Pd₆Zn₂As in #136; r2SCAN; permittivity at 633 nm (ε1): -6.1; permittivity at 633 nm (ε2): 19
Y₂AuGa₃ in #8; r2SCAN; formation energy: -0.81 eV per atom
NaMnNpBr₆ in #163; r2SCAN+U; quadrupole coupling size (Mn): 0.136 MHz; highest NQR line (Mn): 0.041 MHz; field gradient Vzz (Br): -12.5 ×10²¹ V/m²; field gradient's asymmetry (Br): 0.50; quadrupole coupling size (Br): 93.5 MHz; highest NQR line (Br): 48.6 MHz
Eu(SCN)₂ (europium(II) thiocyanate) in #15; r2SCAN; field gradient Vzz (N): -3.60 ×10²¹ V/m²; field gradient's asymmetry (N): 0.41; quadrupole coupling size (N): 1.78 MHz; highest NQR line (N): 1.52 MHz; field gradient Vzz (S): 21.0 ×10²¹ V/m²; field gradient's asymmetry (S): 0.09
HfPt5Au2 in I4/mmm; r2SCAN; reflectance (450 nm): 61 %; reflectance (550 nm): 62 %; reflectance (633 nm): 60 %; reflectance (650 nm): 59 %
K₅AgBr₆ in #12; r2SCAN+rVV10; mean Bader basin volume (K): 21.5 Å³; mean Bader basin volume (Ag): 22.3 Å³; mean Bader basin volume (Br): 43.6 Å³
TiTe₃ (titanium tritelluride) in #63; r2SCAN+rVV10; electrons per atom (filled shells, Ti 3d): 2.9; band centre from the Fermi level (filled shells, Ti 3d): -1.93 eV; electrons per atom (filled shells, Te 5s): 1.9; band centre from the Fermi level (filled shells, Te 5s): -11.29 eV; electrons per atom (filled shells, Te 5p): 4.2; band centre from the Fermi level (filled shells, Te 5p): -2.96 eV
Rb₂N₂Cl in #12; r2SCAN+rVV10 shifted to the HSE06 gap; refractive index at long wavelengths: 2.05; electronic permittivity: 4.22; refractive index at 589 nm: 2.39; birefringence at long wavelengths: 0.928; birefringence at 589 nm: 4.125; onset of direct absorption at 1 per μm: 1.80 eV
ScPtZn11 in C2/m; r2SCAN; field gradient Vzz (Sc): -0.61 ×10²¹ V/m²; field gradient's asymmetry (Sc): 0.59; quadrupole coupling size (Sc): 3.26 MHz; highest NQR line (Sc): 0.674 MHz
V₃SiS₆ in #193; HSE06; calculated least direct gap: 0.81 eV
Sc₄InGa₃ in #25; r2SCAN; mean Bader basin volume (Sc): 13.0 Å³; mean Bader basin volume (In): 31.7 Å³; mean Bader basin volume (Ga): 28.1 Å³
Mg₄In₃Ga₃ in #220; r2SCAN; mean Bader basin volume (Mg): 8.2 Å³; mean Bader basin volume (In): 31.9 Å³; mean Bader basin volume (Ga): 30.1 Å³